Computed values

[r2SCAN+U] K2NiRhO6 (C2/c): atomic volume = 14 A^3/atom
[PBE] orthorhombic SnBaNa2S4 (Fddd, No. 70): atomic volume = 27 A^3/atom